DFT results

Nb7P4 in C2/m by r2SCAN+rVV10//rev-vdW-DF2 (remark: not checked against measurements) -> harmonic free energy of formation at 200 °C (from solid Nb and black phosphorus) -0.962 eV/atom, harmonic free energy of formation at 300 °C (from solid Nb and black phosphorus) -0.956 eV/atom, harmonic free energy of formation at 400 °C (from solid Nb and black phosphorus) -0.950 eV/atom
transition state of the gas-phase protolysis CoCp2 + CH3OH → Co(CH3O)Cp + CpH, doublet path by ωB97X-D3(BJ) -> H-C distance (forming bond) 1.27 Å, H-C Mayer bond order (forming bond) 0.60
amorphous In-Ga-Zn oxide (In:Ga:Zn = 2:1:1), In atom (bonded to 6 O at 2.10 to 2.21 Å), defect-free, quenched sample 7 by LAK on r2SCAN geometries (remark: such values missed their lab check, which had only other elements; a learned potential made the glass) -> quadrupole coupling C_Q of ¹¹⁵In 100 MHz
α-Al2O3 in R-3c, aluminum-site carbon (C_{Al}), charge +3, spin 1, about C1 symmetry by r2SCAN on HSE06 geometries -> net spin on all the Al atoms -0.04 electrons, net spin on all the C atoms 0.00 electrons, net spin on all the O atoms 2.04 electrons
methylated a-SiO2 (SiOCH model) with 2.8 Si-CH3 and 1.4 OH per nm², reaction tBuCOOH → O2CtBu* + H* (by O-H scission, opening one of the surface's Si-O bonds; tBuCOOH = pivalic acid), 1.45 nm² cell by r2SCAN+rVV10 (remark: one patch of a glass that a learned potential made; the slab may have a lower form) -> length of the new H-O bond in the product 0.98 Å, length of the new O-Si bond in the product 1.67 Å
8-formula-unit anatase TiO2 cell containing 1 substitutional Ca_Ti and 2 interstitial H_i, lowest arrangement found, stress-free, space group P1, the ideal anatase cell's axes a ≤ b by r2SCAN+rVV10 (remark: not checked against measurements; the cell is polar, so this may be a frozen ferroelectric's response; includes local shifts around the defects) -> ionic polarization from formal charges 7.5 μC/cm²
interstitial H in a stack of monoclinic HfO2(001) between TiN(111) electrodes, 0.9 Å from the electrode's outer plane at interface 1, 6.3×10¹³ per cm² by DFT (r2SCAN) (remark: one site in one model; only its sign was checked against measurements) -> shift of the electron barrier (positive if the effective work function rises) -0.01 eV
(-111) face of bare monoclinic ZrO2, ordered monolayer of the phosphonic acid C4H11O3P (R-PO(OH)2 → RPO3H* + H*, R = butyl, H* on a surface anion), 2.25 molecules per nm², 1 per cell by r2SCAN+rVV10 on rev-vdW-DF2 geometries (remark: not checked against measurements; protons moved, so the layer isn't quite the equation's product) -> reaction energy per molecule (from the uncoated surface and the gas, negative if favourable) -4.18 eV
Al0.67Sc0.33N in the NaCl (B1) structure with 6.25% titanium on the metal sites and compensating metal vacancies on 2.08% of them, stress-free, one quasi-random Al28Sc16Ti3N48 cell by DFT (PBEsol) (remark: the same calculation in r2SCAN+rVV10 missed its lab check) -> energy relative to the wurtzite phase -20.9 meV per formula unit
elementary step CH3CH2C(O)CHCCC* + * → CH3CHC(O)CHCCC* + H* on Ir(211) by r2SCAN+rVV10//rev-vdW-DF2 (remark: not checked against measurements) -> reaction energy (each species adsorbed separately) -0.65 eV
clean (110) surface of tungsten, reaction ZrCp(NMe2)3 → C11H22N3Zr* + H* (by C-H scission; ZrCp(NMe2)3 = (cyclopentadienyl)tris(dimethylamido)zirconium) at a full inhibitor layer of aniline (bound by aniline → C6H6N* + ½ H2; 2.0 per nm²), 1.48 nm² cell by rev-vdW-DF2//r2SCAN+rVV10 (remark: not checked against measurements) -> transition-state energy (relative to the separated reactants) -0.32 eV, shift of the transition-state energy by the inhibitor (inhibited less uninhibited surface, each at its best site) 2.64 eV, reaction energy (from the separated reactants to the adsorbed products) -0.98 eV
SnF4(001), reaction Sn* + PMe3(g) → Sn(PMe3)* at a top Sn atom (originally bonded to 6 F), 1.65 nm² cell by RPBE//r2SCAN+rVV10 (remark: not checked against measurements; a state may be metastable) -> reaction energy of the ligand's uptake -1.69 eV
a 3-atom Mo cluster on monolayer MoS2, unreacted with the surface by r2SCAN+rVV10 (remark: this method missed its lab check; the flat form isn't level) -> energy of the heaped or upright form less the flat-lying form 0.32 eV
α-PbO2-type TiO2 with 2 La for Ti and 1 O vacancy in 8 formula units, lowest arrangement found, stress-free by DFT-LDA (remark: the same calculation in r2SCAN+rVV10 missed its lab check; the rutile cell is probably only metastable; the rutile cell is partly reconstructed; the α-PbO2-type cell is probably only metastable; the α-PbO2-type cell is partly reconstructed; these methods wrongly put other TiO2 phases below rutile; the α-PbO2-type cell's phonons weren't tested) -> energy relative to the rutile phase -180.1 meV per formula unit
surface reaction CH2OH* → CHOH* + H* on the Si-terminated IrSi(011) surface (axes b < a < c) by harmonic transition-state theory on RPBE//rev-vdW-DF2 -> log10 of the forward rate constant in s⁻¹ (200 °C) 9.1, log10 of the forward rate constant in s⁻¹ (300 °C) 9.9, log10 of the forward rate constant in s⁻¹ (400 °C) 10.4, log10 of the backward rate constant in s⁻¹ (300 °C, per site at unit coverages) 10.2
Mo(110) with its terrace covered by 3.6 O per nm², etch step *MoO2 + *O → MoO3(g) (the Mo is an adatom, and takes O from the terrace), 1.12 nm² cell by rev-vdW-DF2//r2SCAN+rVV10 (remark: not checked against measurements; its electronic state is in doubt) -> reaction energy (to the separated products) 6.86 eV, reaction energy (to the adsorbed products, before desorption) 0.99 eV, desorption energy of the gaseous product 5.87 eV, reaction energy (to the adsorbed product in its lowest form found) 0.65 eV, desorption energy of the gaseous product (from its lowest adsorbed form found) 6.21 eV